Computed values

Q: What does HSE06 give for orthorhombic Pt1 Rb2 Sb2 (Cmcm, no. 63)?
A: The computed minimum direct band gap is 1.24 eV.

Q: What does r2SCAN, fully quasi-harmonic give for hexagonal F1 H1 Sr1 (P-62m, no. 189)?
A: The mean linear thermal expansion coefficient at 300 K within the full quasi-harmonic approximation (r2SCAN) is 29.1 10⁻⁶/K.

Q: What does r²SCAN give for tetragonal Ba1 H2 Pd1 (P4/mmm, no. 123)?
A: The average volume per atom is 15 Å3/atom.

Q: What does r2SCAN+rVV10 give for monoclinic Ge1 Hf1 Se1 Te2 (C2/m, no. 12)?
A: The mass per unit volume is 6.72 g/cm^3, the decomposition energy (negative if stable) is 22 meV/atom and the cohesive energy (E_coh) is 4.45 eV atom⁻¹.